Simulation summary

Formula & Space group & Functional & 5d orbital population per La atom (occupied states) & Band center ε_5d − E$_F$ of occupied La states [eV] & 4f orbital population per La atom (occupied states) & Band center ε_4f − E$_F$ of occupied La states [eV] & 2p orbital population per N atom (occupied states) & Band center ε_2p − E$_F$ of occupied N states [eV] \\
\hline
CaLa$_5$N$_6$ (calcium lanthanum nitride) & C2/m, No. 12 & r²SCAN & 1.6 & -1.62 & 0.2 & -0.97 & 4.0 & -1.14 \\